Calculated properties

- hexagonal plutonium(III) chloride [P63/m], (0001)-oriented surface, 4.2 Å film: LDA+U net magnetization 1.25 μB per atom
- tetragonal vanadium(II) oxide [P4/nmm], (001)-oriented surface, 8.9 Å film: DFT-PBEsol net magnetization 0.24 μB per atom
- hexagonal Ti4CrAlN2 [P-6m2], (11-20)-oriented surface, 7.3 Å film: DFT-r2SCAN (remark: doubtful) net magnetization 0.18 μB per atom
- BaPb3V2O8 [Amm2]: DFT-HSE06 net magnetization 0.14 μB per atom
- IrCo6Ni5 [Immm], (001) surface, 5.2 Å film: DFT-PBEsol net magnetization 1.22 μB per atom
- tetragonal Sr2CoTcO6 [I4/m], (100)-oriented surface, 8.2 Å film: DFT-PBEsol (remark: not the ground state) net magnetization 0.20 μB per atom
- VPt3 [Pm-3m], (311) surface, 5.8 Å film: DFT-r2SCAN net magnetization 0.41 μB per atom
- GdRu2B2 [Fddd], (010) surface, 6.7 Å film: DFT-r2SCAN net magnetization 1.42 μB per atom
- orthorhombic Mn3P [Cmcm], (001)-oriented surface, 3.4 Å film: DFT-r2SCAN (remark: not the ground state) net magnetization 2.95 μB per atom
- trigonal U2SbN2 [P-3m1], (11-20)-oriented surface, 3.8 Å film: DFT-r2SCAN net magnetization 0.60 μB per atom
- tetragonal Hf2TiCrN4 [I-4m2], (100)-oriented surface, 8.8 Å film: WC net magnetization 0.39 μB per atom
- hexagonal ZrFeSb [P63mc], (11-20)-oriented surface, 10.8 Å film: GAM net magnetization 0.59 μB per atom